Calculated properties

1. tetragonal RhZr3 [I-42m]: DFT-r2SCAN (remark: the magnetic order is undecided) largest atomic magnetic moment 0.13 μ_B, magnetic polarization J 0.04 T, abs(P(E_F)) 6 %, magnetic energy difference ΔE = E_other − E_FM (lowest-energy other order) 2 meV per magnetic atom
2. AgCrO4 [P-1]: r2SCAN+U largest atomic magnetic moment 0.38 μ_B, magnetic polarization J 0.00 T, magnetic energy difference ΔE = E_other − E_FM (lowest-energy other order) -32 meV per magnetic atom
3. monoclinic Mo3TiV6 [P21/m]: DFT-r2SCAN largest atomic magnetic moment 0.89 μ_B, magnetic polarization J 0.00 T, abs(P(E_F)) 0.00 %, magnetic energy difference ΔE = E_other − E_FM (lowest-energy other order) -13 meV per magnetic atom
4. monoclinic Cu2FeNa3O6 [C2/m]: r2SCAN+U largest atomic magnetic moment 3.86 μ_B, magnetic polarization J 0.00 T, magnetic energy difference ΔE = E_other − E_FM (lowest-energy other order) -7 meV per magnetic atom
5. Mn2Ru4GaGe [R-3m]: DFT-r2SCAN largest atomic magnetic moment 3.19 μ_B, magnetic polarization J 0.00 T, abs(P(E_F)) 0.00 %, magnetic energy difference ΔE = E_other − E_FM (lowest-energy other order) -71 meV per magnetic atom
6. tetragonal Fe4Li3NiO8 [P-4m2]: r2SCAN+U largest atomic magnetic moment 3.95 μ_B, magnetic polarization J 0.00 T, magnetic energy difference ΔE = E_other − E_FM (lowest-energy other order) -103 meV per magnetic atom
7. cubic trimanganese silicide [Pm-3n]: DFT-r2SCAN (remark: the magnetic order is undecided) largest atomic magnetic moment 2.92 μ_B, magnetic polarization J 0.00 T, abs(P(E_F)) 0.00 %, magnetic energy difference ΔE = E_other − E_FM (lowest-energy other order) -180 meV per magnetic atom; vs expt.: Mn3Si (DO3, Fm-3m): ordered moment = 1.7 μB (for Mn, B site, neutron diffraction)
8. tetragonal FeO6Sb2 [P42/mnm]: DFT-HSE06 largest atomic magnetic moment 3.48 μ_B, magnetic polarization J 0.00 T, magnetic energy difference ΔE = E_other − E_FM (lowest-energy other order) -3 meV per magnetic atom
9. tavorite vanadium fluorophosphate: DFT-r2SCAN (remark: the magnetic order is undecided) largest atomic magnetic moment 0.81 μ_B, magnetic polarization J 0.14 T, magnetic energy difference ΔE = E_other − E_FM (lowest-energy other order) 1 meV per magnetic atom
10. orthorhombic Ni2SiTm6 [Immm]: DFT-r2SCAN (remark: 4f moments left out; the magnetic order is undecided) largest atomic magnetic moment 0.11 μ_B, magnetic polarization J 0.01 T, abs(P(E_F)) 2 %, magnetic energy difference ΔE = E_other − E_FM (lowest-energy other order) 1 meV per magnetic atom
11. tetragonal CIn2Pd2Rh4 [I4/mmm]: DFT-r2SCAN largest atomic magnetic moment 0.12 μ_B, magnetic polarization J 0.06 T, abs(P(E_F)) 15 %
12. LiGdCu6O8 [P2/m]: r2SCAN+U largest atomic magnetic moment 6.86 μ_B, magnetic polarization J 0.00 T, magnetic energy difference ΔE = E_other − E_FM (lowest-energy other order) -69 meV per magnetic atom
13. orthorhombic BaNiO5Pr2 [Immm]: r2SCAN+U (remark: 4f moments left out) largest atomic magnetic moment 1.62 μ_B, magnetic polarization J 0.00 T, magnetic energy difference ΔE = E_other − E_FM (lowest-energy other order) -51 meV per magnetic atom
14. cubic AcO3V [Pm-3m]: DFT-r2SCAN largest atomic magnetic moment 1.37 μ_B, magnetic polarization J 0.00 T, abs(P(E_F)) 0.00 %, magnetic energy difference ΔE = E_other − E_FM (lowest-energy other order) -85 meV per magnetic atom
15. cubic Br6CaCs2Tl [Fm-3m]: r2SCAN+rVV10 largest atomic magnetic moment 0.25 μ_B, magnetic polarization J 0.00 T, magnetic energy difference ΔE = E_other − E_FM (lowest-energy other order) -14 meV per magnetic atom
16. hexagonal CoSn [P6/mmm]: DFT-r2SCAN largest atomic magnetic moment 1.13 μ_B, magnetic polarization J 0.00 T, abs(P(E_F)) 0.00 %, magnetic energy difference ΔE = E_other − E_FM (lowest-energy other order) -32 meV per magnetic atom